Simulation summary

crystal & symmetry & method & result \\
\hline
C6H8GdNO9S & P-1 & r2SCAN+rVV10 & elastic tensor component C11 72.2 GPa; elastic tensor component C12 15.0 GPa; elastic tensor component C13 23.5 GPa; elastic tensor component C22 58.7 GPa; elastic tensor component C23 9.7 GPa; elastic tensor component C33 34.0 GPa \\
Li2Mn3GaO8 & C2/m & r2SCAN+U & average atomic basin volume of lithium from Bader analysis 3.2 Å^3; average atomic basin volume of manganese from Bader analysis 7.1 Å^3; average atomic basin volume of gallium from Bader analysis 7.0 Å^3; average atomic basin volume of oxygen from Bader analysis 13.1 Å^3 \\
BiSn3Se6 & P21/m & r2SCAN+rVV10 & elastic tensor component C44 14.4 GPa; elastic tensor component C55 17.7 GPa; elastic tensor component C66 26.2 GPa; elastic tensor component C15 4.2 GPa; elastic tensor component C25 6.3 GPa; elastic tensor component C35 -0.4 GPa \\
Ba2Hf3Se8 & C2/m & r2SCAN+rVV10 & elastic tensor component C11 71.7 GPa; elastic tensor component C12 22.9 GPa; elastic tensor component C13 38.7 GPa; elastic tensor component C22 69.0 GPa; elastic tensor component C23 37.9 GPa; elastic tensor component C33 81.5 GPa \\
Cu2FeF9 & P-3m1 & r2SCAN+U & average Cu Bader charge 1.83 e; average Fe Bader charge 2.21 e; average F Bader charge -0.65 e \\
cesium hexafluoroiridate(IV) & P-3m1 & r2SCAN meta-GGA & calculated band-gap energy 0.6 eV \\
BaPd3Bi & Imma & r2SCAN+rVV10 & E_form -0.5 eV/atom \\
PdCu7 & Fm-3m & r2SCAN meta-GGA & plasma frequency 6.80 eV; √⟨v_F²⟩ 9.10 ×10⁵ m/s; electrical resistivity times electron MFP 10.4 ×10⁻¹⁶ Ω m² \\